Sn substituting for Si at the (110) twin boundary in MnP-type NiSi, 1.47 solute atoms per nm² by PBEsol (remark: not checked against measurements) → minimum E_seg with respect to an equivalent bulk NiSi site (negative if bound) -0.10 eV